Crystal; Space group; Theory; Remark; Result
Tl₄Tb₃ErS₈ (thallium terbium erbium sulfide); #166; HSE06; 4f levels left out; calculated band gap including spin-orbit coupling 1.90 eV
intermetallic Ca₂Ni₂Sn; #15; HSE06; -; calculated bandgap 0.00 eV
Li₈CoO₆ (lithium cobalt oxide); #185; HSE06; -; calculated bandgap 2.64 eV
K₂SiO₃; #14; HSE06; -; "calculated smallest direct gap 5.55 eV; calculated band gap including spin-orbit coupling 5.55 eV"
intermetallic Y₁₂Ni₅Ga; #71; r²SCAN; -; "zz component of the Ga electric-field-gradient tensor in its principal axis system 2.46 ×10²¹ V/m²; EFG asymmetry (Ga) 0.05; Ga quadrupolar coupling constant CQ (absolute value) 10.2 MHz; highest nuclear quadrupole resonance frequency of gallium 5.09 MHz"
intermetallic TaCo₉Al₂; #123; r²SCAN; -; "tantalum 5d density of states at the Fermi energy per eV per tantalum atom 0.75; cobalt 3d density of states at the Fermi energy per eV per cobalt atom 0.57; aluminum 3p density of states at the Fermi energy per eV per aluminum atom 0.28"
NaCrSnS4; Pm; r2SCAN with spin–orbit coupling; -; "magnetocrystalline anisotropy constant 0.0029 MJ/m³; magnetic anisotropy energy (MAE) 0.0028 meV per magnetic atom"
Y2Rh2Si3; Cmcm; r²SCAN; -; "optical reflectivity R at 450 nm 45 %; optical reflectivity R at 550 nm 44 %; optical reflectivity R at 633 nm 53 %; optical reflectivity R at 650 nm 55 %"